Computed values

Ca4Cl2S3 (C2/m, No. 12) by r²SCAN+rVV10 -> hole effective mass along the b axis 0.94 m₀, a-axis hole effective mass 1.3 m₀, hole effective mass perpendicular to the ab plane 33 m₀
C4H3Cl2NS (P21/c, No. 14) by DFT-HSE06 -> theoretical band gap Eg 4.11 eV